monoclinic HfO2 [P21/c], In on Hf's site next to Si on Hf's site, charge 0, spin 1/2, about C1 symmetry, nucleus: Hf with 7 O at 2.03 to 2.25 Å, 2.22 Å from the atom with the most spin
functional: DD-PBE0 on HSE06 geometries
remark: a lower, rearranged state exists; the isotropic part lacks core polarization
isotropic ¹⁷⁷Hf hyperfine coupling a: -21.1 MHz
axial ¹⁷⁷Hf hyperfine coupling b (A∥ = a + 2b): 0.66 MHz